Computed values

YBi(BO3)2 (#148), (10-14) face
functional: DFT (r2SCAN)
remark: perhaps lowered by a distortion
surface energy σ: 0.57 J m-2

ZnAlON (#26)
functional: hybrid DFT (HSE06)
theoretical smallest direct band-gap energy E_g,dir: 3.87 eV